dielectric-dependent r²SCAN hybrid on r²SCAN geometries run on AlN [P63mc, #186], a-type threading dislocation, Burgers vector 1/3⟨11-20⟩, line along [0001], glide plane (1-100), core structure: 5/7 ring, dipole array with cores 18 Å apart (remark: the same calculation in r2SCAN missed its lab check; depends a little on where the elastic correction puts the line; microscopy shows another core structure; its two lowest structures tie in other cells; the structures' cores lie at unlike spacings) finished: core energy above that of the lowest structure in r2SCAN = 0.336 eV/Å